| Formula | Symmetry | Theory | Result |
|---|---|---|---|
| C8H7CoNO5 | P-1, No. 2 | r2SCAN+rVV10 | nearest-neighbour H–O distance 0.98 Å; nearest-neighbour N–H distance 1.02 Å; nearest-neighbour H–C distance 1.08 Å; nearest-neighbour C–O distance 1.26 Å; NN C–C separation 1.39 Å; nearest-neighbour Co–O distance 1.99 Å |
| Hf4ZnN2 | Cmcm | DFT (r2SCAN) | nearest-neighbour Hf–N distance 2.24 Å; nearest-neighbour Hf–Zn distance 2.65 Å |